{"compound": "Pt5Se8Te2", "space_group": "P3m1", "system": "neutral Pt vacancy (site 1 of 5), 45-atom cell", "method": "rev-vdW-DF2", "N(E) within ~0.4 eV of E_F [states/eV per atom]": 0.336}
{"compound": "Zr2PdAl3", "space_group": "P63/mmc", "system": "(10-10) surface, 4.6 Å film", "method": "GGA-PBEsol", "N(E) within ~0.2 eV of E_F [states/eV per atom]": 1.081}
{"compound": "InGa2Te2Se", "space_group": "Cm", "method": "r2SCAN-L", "remark": "doubtful: it includes the strain energy of another functional's geometry", "E_form [eV/atom]": -0.47}
{"compound": "ZrNi₂Si₂", "space_group": "I4/mmm", "system": "Zn_Ni, 1/10 substitution", "method": "mBEEF", "remark": "doubtful: it includes the strain energy of another functional's geometry", "substitution energy [eV]": 1.29}